Pb2HfOS3 (Immm, No. 71), using the Ba2HfOS3 cell parameters by MACE-MPA-0 (machine-learned potential) → lowest zone-center optical phonon frequency (negative if imaginary) -118.9 cm-1
Nb5Mo (Cmmm, No. 65), uniaxial [010] strain of -1.2% by PBEsol → lowest zone-center optical phonon frequency (negative if imaginary) 123.3 cm-1